Y2PtNi3Si4 [P-4m2, #115], Pb_Si center (site 1 of 3), substituted fraction x = 1/16
functional: GGA-PBEsol
density of states within about 0.4 eV of the Fermi energy: 0.480 states/eV per atom